At the r2SCAN+rVV10 on rescaled r2SCAN geometries level, H migration by the interstitial mechanism in VSi2 (P6222) (remark: not checked against measurements) shows a migration energy for three-dimensional diffusion excluding zero-point energy of 0.52 eV and an energy barrier to diffusion in 3D with zero-point vibrational energy from r2SCAN of 0.51 eV.

At the PBEsol on rescaled r2SCAN geometries level, Clᵢ migration in scandium trialuminide (Pm3̄m) (remark: not checked against measurements) shows a migration energy for three-dimensional diffusion excluding zero-point energy of 0.34 eV and an energy barrier to diffusion in 3D with zero-point vibrational energy from r2SCAN of 0.34 eV.